First-principles data

MgSnGe2O6 [R3], sheet, 1 layer; r2SCAN+rVV10; energy of cleavage 0.16 J/m^2
orthorhombic scandium oxychloride [No. 59], two-dimensional crystal, 2 ML; SevenNet-l3i5+D3(BJ) (machine-learned potential); energy of cleavage 0.22 J/m^2